Calculated properties

PBEsol+D3 predicts that beta-digallium triselenide (+4.5% biaxial strain parallel to (010)) has a total energy per atom referenced to zero strain of 25.55 meV/atom and a half-trace of the in-plane stress tensor (compression negative) of 3.487 GPa.
r2SCAN predicts that NaLuO2 (P6_3/mmc) (-1% axial strain in the [1-100] direction) has a total energy per atom referenced to zero strain of 0.969 meV/atom and an axial stress under uniaxial loading (tensile positive) of -2.352 GPa.